HSE06 on r2SCAN geometries run on a-InGaZnO4, Zn atom (bonded to 4 O; 3.74 Å from the defect) at an O vacancy holding two H (charge +2; as one H on metal and a hydroxyl; the missing O was bonded to 2 Ga and 1 Zn; nearest metals Ga at 2.0 Å, Zn at 2.1 Å, Ga at 2.5 Å, Ga at 3.1 Å and In at 3.4 Å) (remark: such values missed their lab check; a learned potential made the glass) finished: QCC C_Q for Zn-67 = -24.5 MHz